Calculated properties

NH3(a) → NH2(a) + H(a) on Ru(0001) precovered with 1.3 1,5-COD/nm², 1.59 nm² cell, cod: 1,5-cyclooctadiene by harmonic transition-state theory on RPBE//rev-vdW-DF2 (remark: any barrier to entering the layer is left out) -> log10 of the reaction probability per collision from the gas (300 °C, if the layer doesn't block it) -9.4
diamond (C), substitutional Mo dopant (Mo(C)), charge +1, spin 1/2, about C2v symmetry, nucleus: C with 4 C at 1.52 to 1.55 Å, 3.97 Å from the atom with the most spin, mean of 4 alike by hybrid DFT (HSE06) -> principal ¹³C hyperfine value (smallest in size) 1.01 MHz, principal ¹³C hyperfine value (middle in size) 1.08 MHz, principal ¹³C hyperfine value (largest in size) 2.52 MHz, core-polarization part of the isotropic ¹³C hyperfine coupling -0.18 MHz
free-standing (011)-oriented film of polar orthorhombic HfO2 (Pmn21, 5 cation layers thick), indexed on a 3.4 × 5.1 × 3.8 Å cell, with 2 × (O replaced by NH) on each face per 43 Å² cell by r2SCAN+rVV10 (remark: not checked against measurements; it may have no barrier to the lower form; only metastable) -> polar displacement in the film's middle as a share of the bulk's (along the bulk's direction) 37 %, polar displacement of the cations relative to the anions in the film's middle (in-plane magnitude) 0.136 Å, polar displacement of the cations relative to the anions in the film's middle (toward the positive face) 0.071 Å
wurtzite GaN, As substituting for N paired with P substituting for N (As(N)–P(N)), charge +1, spin 1/2, about C1 symmetry, nucleus: N with 4 Ga at 1.92 to 1.97 Å, 3.32 Å from the atom with the most spin by r2SCAN on HSE06 geometries -> quadrupole coupling eQVzz/h of ¹⁴N 0.30 MHz, net spin on the atom (in its Voronoi cell) 0.068 electrons
supported 6-atom In cluster on adsorbate-free C54-TiSi2(001), lowest form found, unreacted with the surface by RPBE (remark: the same calculation in r2SCAN+rVV10 missed its lab check; the thin slab distorts; the surface is metastable, as it has a lower form) -> binding energy per atom against free atoms (positive if bound) 2.12 eV
MgO (Fm-3m, no. 225), F substituting for O paired with a Mg monovacancy (F(O)–V(Mg)), charge 0, spin 1/2, about C4v symmetry, nucleus: O with 5 Mg at 2.01 to 2.06 Å, 3.06 Å from the atom with the most spin, mean of 4 alike by hybrid DFT (HSE06) (remark: HSE06, which gave the structure, may spread the hole too far) -> principal ¹⁷O hyperfine value (smallest in size) 1.96 MHz, principal ¹⁷O hyperfine value (middle in size) 1.96 MHz, principal ¹⁷O hyperfine value (largest in size) -11.9 MHz, core-polarization part of the isotropic ¹⁷O hyperfine coupling 3.69 MHz
β-Ga2O3 (C2/m, no. 12), Be substituting for Ga paired with In substituting for Ga (Be(Ga)–In(Ga)), charge +1, spin 1, on the Ga site with 4 O at a mean 1.84 Å and the Ga site with 6 O at a mean 2.00 Å, about C1 symmetry, nucleus: Ga with 4 O at 1.82 to 1.93 Å, 3.2 Å from the atom with the most spin by r2SCAN on HSE06 geometries (remark: the isotropic part lacks core polarization; in a test radical the isotropic part was over 25% off the all-electron value) -> isotropic ⁶⁹Ga hyperfine coupling a -32.6 MHz, axial ⁶⁹Ga hyperfine coupling b (A∥ = a + 2b) 0.64 MHz
clean germanium (100) surface with p(2×2) dimer buckling, gain peak (mostly the antisymmetric C-H stretch of CH3 bonded to N; the higher in wavenumber of 2 such) in the infrared difference spectrum (after less before, reacting groups only, field normal to the surface, 20 cm-1 line width) of the step Hf(NMe2)4 → Hf(NMe2)3* + NMe2*, 1.3 nm² cell by r2SCAN+rVV10 (remark: not checked against measurements; the product may have lower forms) -> infrared intensity gained (per cell, as that of one line of the same height) 12 km/mol
the reaction Co(acac)2(g) + CH3CH2OH(g) → Co(s) + CH3CHO(g) + 4 C2H4(g) + 2 CO2(g), acac: acetylacetonate by RPBE//rev-vdW-DF2 (remark: this method missed its lab check, putting depositions too far uphill) -> electronic reaction energy 1.46 eV, reaction free energy with each gas at 1 bar (200 °C) -2.71 eV, reaction free energy with each gas at 1 bar (300 °C) -3.48 eV, reaction free energy with each gas at 1 bar (400 °C) -4.25 eV
Langmuir–Hinshelwood step between Ir(hfac)* and H* forming Ir* and Hhfac* on Ir(100), Hhfac: hexafluoroacetylacetone (enol), hfac: hexafluoroacetylacetonate by RPBE//rev-vdW-DF2 (remark: this method puts whole depositions too far uphill) -> reaction energy (each species adsorbed separately) -0.13 eV
clean (-111)-oriented monoclinic ZrO2 surface, W atom (in F4W; bonded to 4 F, and to 2 O of the surface) of the adsorbed product of the step WF5* → WF4* + F* (earlier: WF6 dissociates at its bond to F), coverage 0.75 per nm² by r2SCAN on r2SCAN+rVV10 geometries (remark: the product may have lower forms; less sure, as electrons probably drifted into a level that the hole pulls down) -> Bader charge of W (with the core hole, counting its charge) 3.03 e, adsorbate's gain of Bader electrons with the core hole (which overstates the charge transfer) 0.74
amorphous indium zinc oxide with an atomic In:Zn ratio of 1:2, In atom (with a share of the trapped electrons; neighbours O at 2.11, 2.16 and 2.39 Å; nearest metal In at 3.10 Å; 3.88 Å from the defect) at an O vacancy holding one H (charge -1; as H on metal; the missing O was bonded to 2 In and 2 Zn; nearest metals Zn at 1.9 Å, In at 2.1 Å, Zn at 2.4 Å, In at 2.5 Å and Zn at 2.9 Å) by DFT (r2SCAN) (remark: a learned potential made the glass; it may ionize in a larger cell; metals trap two of the electrons, and in HSE06 such forms are almost never as stable as charge +1; includes a lasting rearrangement of the glass) -> gain of s electrons in the atom's sphere (relative to the same atom without the defect) 0.19
HfZrO4 (Pc, no. 7), Sr substituting for Hf (Sr(Hf)), net spin 1 μB at charge -1 and 0 μB at charge -2 by HISS (remark: one charge is never the lowest (negative U); such values missed their lab check) -> emission width at 0 K (electron capture at charge -1) 0.66 eV
gas-phase dissociation NbCl5(NMe3) → NbCl5 + NMe3 by B2GP-PLYP-D3(BJ)//ωB97X-D3(BJ) (remark: not checked against measurements) -> bond dissociation energy at 0 K 1.06 eV
Mo (Im-3m), cleavage through a sheet of P on Mo sites in the (100) plane, 2.52 P per nm² or 1 per 4 primitive cells of the plane, neutral cell, cut between atomic planes 1.58 Å apart by DFT (r2SCAN) (remark: this method missed its lab check; r2SCAN probably overstates the clean faces' magnetism) -> change in the relaxed work of separation per P atom (its segregation energy from the crystal to the new surface, negative if it embrittles) -2.24 eV, relative change in the relaxed work of separation (from the pure crystal's) -13.3 %
interstitial H in amorphous In-Al-Zn oxide (In:Al:Zn = 3:1:2), 154-atom sample no. 1 by HISS (remark: a learned potential made the glass; the activation energy is too high, to judge by measurements on In-Ga-Zn oxides) -> long-range migration barrier from the deepest site (charge +1) 1.50 eV